formula	space group	case	functional	remark	result
Ga2InP3	No. 119	at p = 8 GPa	PET-MAD-S 1.6 (machine-learned potential)	-	lowest optical phonon frequency at Γ (imaginary shown as negative) 67.97 cm-1; directionally averaged lattice thermal conductivity κ_L at 300 K 47.87 W/m-K; lattice thermal conductivity perpendicular to the c axis at 300 K 55.25 W/m-K; directionally averaged lattice thermal conductivity at 300 K without isotope scattering 50.19 W/m-K
As3PS6	No. 4	-	HSE06+D3(BJ)	doubtful: it includes the strain energy of another functional's geometry	enthalpy of mixing ΔH_mix from the P21/c end members As2S3 and P2S3 -0.102 meV atom⁻¹